Computed values

| Formula | System | Functional | Remark | Result |
|---|---|---|---|---|
| cubic ZnS | vacancy-Na pair (V_S–Na_Zn), most stable geometry for each charge state | r2SCAN meta-GGA | not checked against measurements | (+1/-1) transition level above the valence band 1.46 eV; pressure coefficient of ε(+1/-1) − EV -104 meV/GPa; pressure derivative of the (+1/-1) level depth below the conduction-band minimum 163 meV/GPa |
| ferroelectric orthorhombic HfO2 | Si dopant on a Hf site (Si_Hf), total magnetic moment 1 μB for q = +1 and 0 μB for q = 0 | r2SCAN meta-GGA | this method missed its lab check | (+1/0) donor level above the valence band 0.28 eV; (+1/0) donor level below the conduction band 4.65 eV |